Calculated properties

Compound	Space group	System	Theory	Remark	Result
AuF$_{2}$	Cmce	uniaxially strained by +1% along [001]	rVV10	-	lowest Γ-point phonon frequency excluding acoustic modes (imaginary reported as negative) 52.99 cm⁻¹
HfAu4Ga	Cmmm	-	HSE03	-	electronic DOS in a window of about ±0.2 eV centered on the Fermi energy 0.197 states/eV per atom
ordered In$_{0.5}$Al$_{0.5}$Ge	P4/mmm	-	DFT-r2SCAN	-	average volume per atom 20.7 Å³ per atom
BaMgO$_{2}$	P4/nmm	-	DFT-PBEsol	-	lowest Γ-point phonon frequency excluding acoustic modes (imaginary reported as negative) 80.35 cm⁻¹; mean high-frequency relative permittivity 4.050; static refractive index n(0) averaged over directions 2.013; birefringence n$_{∥}$ − n$_{⊥}$ relative to the optic axis 0.068
BaY$_{3}$Al$_{8}$	P3m1	-	PET-OMat-S (machine-learned potential)	-	average volume per atom 21.7 Å³ per atom
Ca4Cl5F3	Pm	-	DFT-PBEsol	-	G$_{H}$ 13.56 GPa; VRH-averaged elastic modulus E 35.70 GPa; highest Gamma-point phonon wavenumber of the calculated cell 358.5 cm⁻¹; Poisson's ratio (Voigt–Reuss–Hill average) 0.317; longitudinal acoustic velocity (polycrystalline average) 4.216 km/s; S-wave velocity of the polycrystalline material 2.183 km/s
Zn8SeTe7	P-4m2	-	Stillinger-Weber (force field)	-	average volume per atom 27.6 Å³ per atom
LuIrF$_{6}$	R-3	-	BLYP	-	incompressibility 26 GPa
RuGa2	Fddd	at 6 GPa	DFT-r2SCAN	-	longest center-to-vertex distance in the Ru coordination polyhedron 2.707 angstrom; ΔV/V$_{0}$ -3.077 %
Ba$_{2}$PdO$_{4}$	Cmmm	-	DFT-PBEsol	-	lowest Γ-point phonon frequency excluding acoustic modes (imaginary reported as negative) 66.26 cm⁻¹
Cu5InTe	P4/mmm	-	DFT-PBEsol	-	bulk resistivity at room temperature 12.7 μΩ-cm
Hf$_{2}$GaN	R3m	P = 10 GPa	DFT-r2SCAN	-	ab-plane electron-phonon resistivity at 300 K 17.14 μΩ-cm; c-axis electron-phonon resistivity at 300 K 32.34 μΩ-cm; λ$_{ep}$ 0.354; 300 K electron mean free path 8.000 nm
CNH6F	R3m	+1% biaxial strain in the (0001) plane	HSE06+D3	without LO-TO splitting	top zone-centre optical mode 3158 cm⁻¹
In$_{2}$AlGaSe$_{4}$	I-42m	-	DFT-HSE06	-	average volume per atom 25.8 Å³ per atom
Ag$_{2}$Au$_{3}$Zn	P4/mmm	-	DFT-r2SCAN	-	electronic DOS in a window of about ±0.2 eV centered on the Fermi energy 0.264 states/eV per atom
TiTeSe$_{2}$S$_{2}$	P-1	+3.6% (100) biaxial strain	HSE06+D3(BJ)	-	average volume per atom 23.3 Å³ per atom